| Compound | Space group | Functional | Volume [Å³ per atom] |
|---|---|---|---|
| trigonal ordered PdTe0.25Se1.75 | P3m1, no. 156 | r²SCAN | 21.0 |